Within hybrid DFT (HSE06), a Ti5O2(001) slab (C2/c) (5.4 Å film) is found to have a computed E_gap of 0.00 eV.

Within DFT (r2SCAN), a PtCu3(11-20) slab (R-3m) (6.6 Å film) is found to have an average distance from each atom to its closest neighbor of 2.478 Å, a geometric slab thickness excluding atomic radii of 5.259 Å and a minimum distance between any two atoms of 2.409 Å.

Within vdW-DF2, a neutral Cu interstitial in K2TiWN4 (I-4) (40-atom cell, from the pure elements) (remark: doubtful: it includes the strain energy of another functional's geometry) is found to have an energy of formation of 3.05 eV.

a Cs2IrCl4Br2(101) slab (I4/mmm) (11.9 Å film) was studied in hybrid DFT (HSE06), where its total magnetic moment per atom equals 0.11 μB/atom.